Calculated properties

Compound	Method	Remark	Reaction energy (each species adsorbed separately) [eV]
Ru–ring bond cleavage in Ru(cyclo[CH2CHCHCHCHCH])(CO)3* on Ru(10-15) to give adsorbed Ru(CO)3 and adsorbed cyclo[CH2CHCHCHCHCH]	RPBE//rev-vdW-DF2	this method puts whole depositions too far uphill	-1.46